At the AM05 level, Au₃Co₂Ti₃ (P-62m, #189) shows a computed band gap of 0.00 eV.
At the HSE06 level, FeLiF₆ (R-3, #148) (remark: doubtful: it includes the strain energy of another functional's geometry) shows an enthalpy of formation of -1.97 eV/atom.
According to HSE06, Ga6AlPSb6 (Imm2) (-1% biaxial strain in the (001) plane) has a me* of 0.07 m_0.
At the PET-OMat-S (machine-learned potential) level, Sn₄ZnCu₃La₂ (P-4m2, #115) shows an enthalpy of formation of -0.48 eV/atom.